DFT results

With r2SCAN-D4//ωB97X-D3(BJ), we obtain for GeHBr₂⁻ formation by electron attachment to gas-phase GeHBr₃ with loss of a neutral bromine atom (remark: not checked against measurements) a reaction threshold energy from thermochemistry at 0 K of 0.23 eV. With PBEsol (partly with r2SCAN force constants) + T-matrix and Boltzmann transport, we obtain for a platinum dopant on a carbon site in zincblende SiC (defects of charge +2, ignoring scattering from mobile carriers) (remark: the same calculation in r2SCAN missed its lab check on dopants that give free carriers; the defect's scattering is probably a little low; from a small supercell, whose images affect the defect strongly) a lattice thermal conductivity at room temperature for a defect concentration of 1 × 10¹⁷ cm⁻³ of 480 W m-1 K-1, a κph (T = 300 K, n_def = 1 × 10¹⁸ cm⁻³) of 464 W m-1 K-1, a lattice thermal conductivity at room temperature for a defect concentration of 1 × 10¹⁹ cm⁻³ of 371 W m-1 K-1 and a kph (300 K, defect conc. 1e20 cm⁻³) of 158 W m-1 K-1.